First-principles data

RPBE predicts that Sc on the Al sublattice at the Σ5 (210)[001] symmetric tilt GB of Cu3Au-type Al₃Sc (one antisite atom per 1.12 nm²) (remark: not checked against measurements) has a solute segregation energy to the energetically preferred site from a substitutional site in bulk Al₃Sc (negative if bound) of -0.52 eV.